Compound & Symmetry & Method & Result \\
\hline
hexagonal Rh$_2$Zn$_3$Sn$_2$ & P6$_3$/mmc & r2SCAN meta-GGA & colour CIELAB (L*) 73; colour CIELAB (a*) -1; colour CIELAB (b*) -1; colour CIELAB (C*) 2 \\
rhombohedral BaCaCuAl & R3m & r2SCAN+rVV10 & highest NQR line (Al) 1.50 MHz \\